Simulation summary

- triclinic Ba2GaSnP (No. 2), neutral barium monovacancy (3-fold site), 30-atom cell, μi = μi(pure element): PBEsol E$_f$ 4.3 eV
- ScPtGaAl, (110)-oriented film, thickness: approx. 12 Å, indexing: ordered cell, substitution: Ti for outermost Sc: r2SCAN vacuum work function 3.8 eV
- Co4GaGe3 (R3), Ni substituting for Co (next to 6 Co, 1 Ga and 6 Ge), 1 in 16: PBEsol DOS within ~0.4 eV of E$_F$ 0.692 states/eV per atom, spin polarization near E$_F$ -18.26 %, M$_{tot}$ per cell 2.818 μ_B, maximum site-projected spin moment 0.249 μ_B
- ScInS$_3$, neutral Sc monovacancy in a sheet, periodic cell with 20 atoms: HSE12 M$_{tot}$ per cell 1 μ_B
- P, 2D sheet: HSE06 theoretical widest gap in the density of states around E$_F$ 1.584 eV, theoretical E$_{gap}$ (HOMO-LUMO) 1.584 eV
- Y$_2$Fe$_2$CSi$_2$ (C2/m), Ga atom occupying a Si lattice site, site fraction 1/8: r2SCAN DOS within ~0.4 eV of E$_F$ 0.430 states/eV per atom
- ordered Ba$_{0.5}$Sr$_{0.5}$Sn$_2$O$_3$ (Amm2): r2SCAN atomic volume 20 Å³ per atom
- Hg2Zn3S4Se (Cm), (010) surface, 3.9 Å film: HISS theoretical band-gap energy 3.3 eV
- K$_2$YO$_6$I (Fm$\bar{3}$m), (110) face, 8.7 Å thick film: r2SCAN valence band maximum below the vacuum level 5.7 eV
- CrRh$_3$ (Pm$\bar{3}$m), As atom occupying a Rh lattice site, site fraction 1/24: r2SCAN (remark: doubtful: a reported test of magnetic order or of stability may not show what is said of it) M$_{tot}$ per cell 13.73 μ_B
- Sn$_3$PtS$_4$Se$_4$ (Pm), Sb atom occupying a Sn lattice site (next to 3 S and 3 Se), site fraction 1/6: LDA theoretical widest gap in the density of states around E$_F$ 0.450 eV, theoretical E$_{gap}$ (HOMO-LUMO) 0.000 eV
- SrMnSb$_2$ (P4/nmm), Cd atom occupying a Sb lattice site (8-fold site), site fraction 1/16: r2SCAN (remark: not the ground state) DOS within ~0.4 eV of E$_F$ 0.453 states/eV per atom, spin polarization near E$_F$ -35.88 %, M$_{tot}$ per cell 38 μ_B, maximum site-projected spin moment 4.447 μ_B
- Ru$_4$PdSi$_5$ (P4/mmm), (110) face, 8.2 Å thick film: PBEsol specific surface energy 1.6 J/m²
- TaNi$_3$ (Pm$\bar{3}$n), Fe atom occupying a Ni lattice site, site fraction 1/24: r²SCAN+rVV10 substitution energy E$_{sub}$ 0.4 eV
- thulium cobalt germanide (TmCo2Ge2) (I4/mmm): HSE06 theoretical band-gap energy 0.0 eV
- AuAsTe (Pnma), (001) face, 8.6 Å thick film: mBEEF DOS within ~0.2 eV of E$_F$ 0.595 states/eV per atom
- WMoS3Se (Imm2), neutral Mo vacancy (site 2 of 2), 24-atom cell, from the pure elements: rVV10 (remark: doubtful) E$_f$ 6.1 eV
- Ga$_3$B$_3$NAs$_5$ (P2), neutral B monovacancy (next to 4 As), 24-atom cell, chemical potentials of the pure elements: HSE06 (remark: doubtful) E$_f$ 0.6 eV
- AgGaSTe (I2$_1$2$_1$2$_1$): PBEsol electron band mass 0.08 m_e
- YWN3 (R3c), neutral Y-on-W antisite, 40-atom cell: PBEsol M$_{tot}$ per cell 1.009 μ_B, maximum site-projected spin moment 0.086 μ_B
- CdS (P4$_2$/mnm), (101) face, 10.7 Å thick film: LDA theoretical band-gap energy 1.5 eV; vs observed: bulk CdS (greenockite, P63mc): band gap = 2.4 eV
- Hf$_4$MoPd (P4/mmm): r²SCAN+D3(BJ) theoretical band-gap energy 0.0 eV
- Pd8Au (I4/mmm), (100) surface, 16.5 Å film: PBEsol DOS within ~0.2 eV of E$_F$ 2.030 states/eV per atom
- TaVCrCo (I4/mmm): r2SCAN (remark: doubtful) DOS within ~0.4 eV of E$_F$ 0.633 states/eV per atom, spin polarization near E$_F$ 67.64 %, maximum site-projected spin moment 1.386 μ_B, Ta$_2$CrCo–V$_2$CrCo mixing energy (P4/mmm endmembers as reference) -13.29 meV/atom
- Ti4C (R-3m), (10-11) surface, 7.7 Å film: r2SCAN vacuum work function 3.2 eV
- La$_3$RuSn, (010)-oriented film, ~7 Å thick, indexed on the ordered crystal's axes: r2SCAN DOS within ~0.2 eV of E$_F$ 0.762 states/eV per atom
- Hf$_5$MoSi$_4$ (P4/m), neutral Mo interstitial, 30-atom cell, chemical potentials of the pure elements: MS1 (remark: doubtful: it includes the strain energy of another functional's geometry) E$_f$ 4.2 eV
- Ti$_2$TaW$_2$Mo$_4$ (C2/m), (100) face, 12.7 Å thick film: r²SCAN+rVV10+SOC (remark: doubtful: it includes the strain energy of another functional's geometry) specific surface energy 3.5 J/m²
- Fe$_5$Rh$_3$ (Im$\bar{3}$m): WC net spin moment 2.2 Bohr magnetons per atom
- In$_2$AlAs$_2$Sb (I$\bar{4}$m2), (100) face, 6.5 Å thick film: PET-OMat-S (machine-learned potential) specific surface energy 0.5 J/m²
- CaBi$_2$O$_4$ (C2/m): mBEEF atomic volume 18 Å³ per atom
- chalcopyrite Ga$_{0.5}$Al$_{0.5}$As, (110) face, 14.0 Å thick film: HSE06 theoretical minimum direct band gap 2.015 eV